HSE predicts that In substituting for Sn (site 2 of 2) in SnTaO3 in C2 (1 in 6) has a calculated energy of the lowest unoccupied state relative to the highest occupied state of 0.000 eV.